Formula & System & Theory & IAO charge on W [e] & Intrinsic atomic orbital (IAO) charge of the C$_2$H$_5$NO$_2$ ligand [e] & Intrinsic atomic orbital (IAO) charge of the C$_2$H$_4$NO$_2$ ligand [e] & IAO atomic charge averaged over the oxo O atoms [e] & Partial charge on the most positive H atom from intrinsic atomic orbital analysis [e] \\
\hline
monoanion [WO$_3$(C$_2$H$_4$NO$_2$)(C$_2$H$_5$NO$_2$)]⁻ in water solution & distorted octahedral, singlet, ligand bound by 1 amine N and 2 carboxyl O, protonated at amine N; ligand, in any protonation state: glycinate & ωB97M-V/SMD//B3LYP-D4 with no outer waters & 1.97 & 0.07 & -0.50 & -0.84 & 0.378 \\